Simulation summary

crystal  space group  system  method  remark  result
YPS4  P-1, No. 2  -  r2SCAN+rVV10  without LO-TO splitting  highest zone-center phonon frequency 611 cm⁻¹
cubic Laves phase ZrW2  -  -  DFT (r2SCAN)  -  highest phonon frequency 257 cm-1; mean phonon frequency 160 cm-1; Debye temperature of the mean phonon frequency 307 K; widest phonon gap 0 cm-1; zero point energy 29.7 meV/atom; isochoric specific heat at 298 K 0.155 J/(g K)
Sr5Cr2N6  C2/c, No. 15  300 K  DFT (r2SCAN)  -  frequency below which heat is carried (50%) 60 cm-1; frequency below which heat is carried (90%) 187 cm-1
hexagonal LiCdBO3  -  positive charge carriers (holes)  HSE06 + spin-orbit coupling  -  Seebeck coefficient at 900 K (doping 1e+18 per cm³) 720 μV/K; Seebeck coefficient at 900 K (doping 1e+19 per cm³) 522 μV/K; Seebeck coefficient at 900 K (doping 1e+20 per cm³) 325 μV/K; Seebeck coefficient at 900 K (doping 1e+21 per cm³) 142 μV/K